We ran r²SCAN on ThPd5Cd2 (space group Pbam, #55) and found that its V/N is 18.2 Å³/atom. We ran r²SCAN on a Sr5Ga2Ge(102) slab (space group I4/mcm, #140) and found that its surface energy σ is 0.53 J/m^2. When a MnGa3O6(100) slab (space group P-1, #2) (slab: large) is calculated with the study of adsorption in HSE06+D4 (starting from r2SCAN's structures), the OH adsorption energy (HSE06+D4) is 1.34 eV. When HfZr4N6 (space group C2/m, #12) is calculated with r²SCAN, the enthalpy of formation is -1.85 eV atom⁻¹. We ran r²SCAN on Li17MnTiTa17O36 (space group Cm, #8) (remark: the magnetic order is undecided) and found that its highest magnetic moment on any atom is 4.08 μB, its μ_0M_s is 0.09 T and its energy change from FM to the most stable non-FM ordering is 0.0 meV per magnetic atom. We ran r²SCAN on Re2GaAlSi2 (space group Pmma, #51) and found that its enthalpy of formation is -0.42 eV atom⁻¹. We ran r²SCAN on Re5RuN2 (space group P2/m, #10) and found that its V/N is 12.1 Å³/atom. When K3AsO3 (space group P2_13, #198) is calculated with r2SCAN+rVV10, the net spin moment is 0.00 Bohr magnetons per atom. When LiAl5Sb4Te2 (space group C2, #5) is calculated with derived from HSE06, and from the study of doping limits (r2SCAN+rVV10, against HSE06's band edges), the width of the Fermi-level window between the doping limits is 0.59 eV. When Ni3Cd2Ga2 (space group I4/mmm, #139) is calculated with r²SCAN, the enthalpy of formation is -0.22 eV atom⁻¹. When the (001) surface of Pd2Cu10AuZn3Sb2 (space group I4/mmm) (slab: large) is calculated with RPBE (remark: relaxed again to a c axis 9% longer than its try's), the adsorption energy of atomic sulfur at the GGA-RPBE level is 0.32 eV. We ran r²SCAN on Ho5Sc3Ir2Al2 (space group F-43m, #216) and found that its B0 is 77 GPa. When the (10-11) surface of Ni2TaSi (space group P63/mmc) (no spin) is calculated with PBEsol, the surface energy σ is 2.83 J/m^2. When BiBeO(PO4) (space group P3_1, #144) is calculated with r²SCAN, the net spin moment is 0.00 Bohr magnetons per atom. We ran r2SCAN0 on Ca7Mg16GeF48 (space group C2, #5) and found that its V/N is 12.9 Å³/atom. When K2InGaSeS3 (space group C2/c, #15) is calculated with r²SCAN, the V/N is 27.6 Å³/atom.